Q: What does r2SCAN+rVV10 give for a free-standing (001) slab of monoclinic (P21/c) HfO2 with 6 cation layers (with 1 × (O replaced by 2 Cl) on each face per 26 Å² cell) (remark: not checked against measurements)?
A: The surface energy (mean of both faces, relative to the crystal and free HCl and H2O at 0 K) is 0.85 J/m², the energy measured from bulk monoclinic (P21/c) and reservoirs of free HCl and H2O at 0 K is 234.0 meV per cation, the E(products) − E(reactants) per O replaced by 2 Cl when the clean slab reacts with HCl and liberates H2O is -1.942 eV, the magnitude of the vacuum-level offset between the two faces is 0.00 eV and the shift in bulk-based ionization potential from the bare-slab value (averaged over both surfaces) is 0.61 eV.

Q: What does r2SCAN on r2SCAN+rVV10 geometries give for a freestanding (10-10)-oriented α-Al2O3 (corundum structure, R-3c) film 12 cation layers thick (indexed on a 4.8 × 4.8 × 13.0 Å cell, with 2 NH3 taken up on each face per 62 Å² cell) (remark: not checked against measurements)?
A: The surface energy (mean of both faces, relative to the crystal and free NH3 at 0 K) is 1.46 J/m², the energy with respect to the bulk α phase (corundum, R-3c) and gas-phase NH3 at 0 K is 234.3 meV per cation and the [E(slab + n NH3) − E(bare slab) − n E(NH3)]/n is -1.800 eV.

Task: estimate the one-shot HSE06 on r2SCAN+rVV10 orbitals and geometries result for an unsupported (100) thin film of β-phase (C2/m) Ga2O3 with a thickness of 6 cation layers (indexed on a 12.2 × 3.0 × 5.8 Å cell, 2×1 cell, with 2 × (O replaced by NH) on each face per 35 Å² cell) (remark: not checked against measurements).
Answer: surface energy (mean of both faces, relative to the crystal and free NH3 and H2O at 0 K) 0.86 J/m², energy relative to the bulk β (C2/m) phase and free NH3 and H2O at 0 K 158.8 meV per cation and energy of reaction of the bare film with NH3 to release H2O, per O replaced by NH (exothermic if negative) 0.359 eV

Task: estimate the r2SCAN on r2SCAN+rVV10 geometries result for a free-standing (001) film of 6 cation layers cut from tetragonal (P42/nmc) ZrO2 (indexed on a 3.6 × 3.6 × 5.2 Å cell, with 2 × (O added as a peroxide) on each face per 26 Å² cell) (remark: not checked against measurements).
Answer: surface energy (mean of both faces, relative to the crystal and free O2 at 0 K) 1.92 J/m², E − E_ref (ref.: bulk monoclinic P21/c with isolated O2 at 0 K) 595.7 meV per cation, energy of the parent bulk crystal relative to the bulk monoclinic (P21/c) phase 79.8 meV per cation, E_ads per O bound as peroxide (vs. bare film + O2, negative if favorable) 0.431 eV and magnitude of the vacuum-level offset between the two faces 0.00 eV

Task: estimate the rev-vdW-DF2 result for a (210)-oriented Al3Sc surface (space group Pm-3m, cubic) (outer planes as cut: AlSc/Al2/AlSc/Al2 at depths of 0.0/0.9/1.8/2.7 Å) (remark: not checked against measurements).
Answer: surface energy (at mid-range chemical potentials) 1.78 J/m², surface energy (Al-poor limit) 1.69 J/m² and surface energy (Al-rich limit) 1.87 J/m²

Task: estimate the DFT-PBEsol result for the (5 -1 1) surface of Al (space group Fm-3m) (unreconstructed, vicinal to (100)) (remark: not checked against measurements).
Answer: surface energy 1.15 J/m²

Task: estimate the one-shot HSE06 on r2SCAN+rVV10 orbitals and geometries result for a free-standing (101) slab of tetragonal (P42/nmc) Hf0.5Zr0.5O2 with 3 cation layers (indexed on a 3.6 × 3.6 × 5.2 Å cell, Hf and Zr in alternate planes, with 4 H2O taken up on each face per 45 Å² cell) (remark: the same calculation in r2SCAN+rVV10 missed its lab check; it may have no barrier to the lower form; only metastable).
Answer: surface energy (mean of both faces, relative to the crystal and free H2O at 0 K) -0.19 J/m² and [E(slab + n H2O) − E(bare slab) − n E(H2O)]/n -0.956 eV

Q: What does LDA on r2SCAN+rVV10 geometries give for an unsupported w-ZnO(11-20) film (P6_3mc, 11 cation layers) (bare) (remark: not checked against measurements)?
A: The surface energy (mean of both faces) is 1.22 J/m², the energy relative to bulk wurtzite (P63mc) is 201.2 meV per cation and the magnitude of the vacuum-level offset between the two faces is 0.00 eV.

Q: What does rev-vdW-DF2 give for the (110) surface of ZrSi2 (space group Cmcm) (outer planes as cut: Zr/Zr/Si/Si at depths of 0.0/0.8/1.3/2.0 Å, axes: 3.7 × 14.8 × 3.7 Å) (remark: not checked against measurements)?
A: The surface energy (at mid-range chemical potentials) is 2.88 J/m², the surface energy (Si-poor limit) is 2.82 J/m² and the surface energy (Si-rich limit) is 2.94 J/m².

Task: estimate the RPBE on rescaled PBEsol geometries result for a (110)-oriented NiSi2 surface (fluorite structure, unreconstructed, terrace ending in a whole Si-Ni-Si layer, vicinal to (111), third lowest-energy edge termination in PBEsol at midway chemical potentials, whose least coordinated atom is Si with 3 neighbours, with 1 more Si atom per period than the crystal and its terraces would have) (remark: not checked against measurements).
Answer: surface energy (chemical potentials midway between the pure elements' limits) 1.74 J/m²

Task: estimate the RPBE//rev-vdW-DF2 result for a (113)-oriented TiSi2 surface (space group Fddd, orthorhombic) (outer planes as cut: Si/Si/Si/Ti at depths of 0.0/0.2/0.8/1.0 Å, axes: 4.8 × 8.3 × 8.5 Å) (remark: not checked against measurements).
Answer: surface energy (at mid-range chemical potentials) 1.62 J/m²

Q: What does optB88-vdW//rev-vdW-DF2 give for the (0001) surface of Pd2Si (space group P-62m) (outer planes as cut: Pd3Si/Pd3Si2/Pd3Si/Pd3Si2 at depths of 0.0/1.7/3.5/5.2 Å) (remark: not checked against measurements)?
A: The surface energy (at mid-range chemical potentials) is 1.70 J/m².